Calculated properties

According to HISS, an O vacancy near the SiO2/Si3N4 interface (d = 2.6 Å from interface 2 into a-SiO2, local coordination 2 × Si) (remark: one site in one model; not converged with the cell's size; the same calculation in HSE06 missed its lab check) has a (+2/0) charge transition level above the a-Si3N4 VBM of 1.12 eV.